DFT results

perturbation theory (r²SCAN) gives Bi2SeS2 (R-3m) an ε∞ (AMSET input) of 12.6.